r2SCAN molecular dynamics gives the recoil ejection of HfBr3 from the surface of initially bare amorphous HfO2, then modified (added HBr: 7.5 per nm²) (kick along the outward normal to the group HfBr3 as a whole, which has 2 Hf-Br and 1 Hf-O bonds to the surface and whose Hf lies 1.29 Å below the highest atom, 1.19 nm² cell at 0 K, one trajectory after a recoil of 3.584 eV, the departing fragment being the kicked atoms with any ligands that hung on them, less any that have broken away) (remark: may be off, as the trajectory didn't conserve energy well; a learned potential made the glass) a Δz of the departing fragment at 41.8 fs of 0.51 Å, a Δz of the departing fragment at 91.3 fs of 1.01 Å, a Δz of the departing fragment at 154.3 fs of 1.50 Å, a Δz of the departing fragment at 235.3 fs of 2.00 Å, a Δz of the departing fragment at 329.8 fs of 2.50 Å and a Δz of the departing fragment at 424.3 fs of 3.00 Å.